the reaction BHF2* → BF2* + H* on Ir(100) | harmonic transition-state theory on optB88-vdW//rev-vdW-DF2 (remark: the same calculation in rev-vdW-DF2 missed its lab check on barriers; no saddle, as the path falls straight to the products; a reactant or product has no intact minimum) | log10 of the backward rate constant in site⁻¹ s⁻¹ at 300 °C and unit coverages 1.5
CH$_{3}$CH$_{2}$I(ads) → C$_{2}$H$_{5}$(ads) + I(ads) on acetylacetonate-covered Mo(110) (2.3 ligands/nm²), 1.75 nm² cell, acac: acetylacetonate | harmonic transition-state theory on r2SCAN+rVV10//rev-vdW-DF2 (remark: the same calculation in rev-vdW-DF2 missed its lab check on clean surfaces' barriers; the layer rearranges into a higher form than its reference, and a lower one may exist; the layer has a lower arrangement that the search missed) | log10 of the backward rate constant in site⁻¹ s⁻¹ at 300 °C and unit coverages -13.0
BH$_{3}$* → BH$_{2}$* + H* on Ru(0001) precovered with 11.8 F/nm², in-plane cell area 1.02 nm² | harmonic transition-state theory on optB88-vdW//rev-vdW-DF2 (remark: the same calculation in rev-vdW-DF2 missed its lab check on clean surfaces' barriers; the barrier may be too high, as the path starts above the reactants' lowest state) | log10 of the backward rate constant in site⁻¹ s⁻¹ at 300 °C and unit coverages 6.1
dissociation of adsorbed Rh(CH$_{2}$CHCH$_{2}$)(CO)$_{2}$ into adsorbed Rh(CH$_{2}$CHCH)(CO)$_{2}$ and H on Rh(111) | harmonic transition-state theory on r2SCAN+rVV10//rev-vdW-DF2 (remark: the same calculation in rev-vdW-DF2 missed its lab check on barriers; a ligand is bound by another atom than usual; the slab's lower magnetic state isn't used) | log10 of the backward rate constant in site⁻¹ s⁻¹ at 300 °C and unit coverages 5.3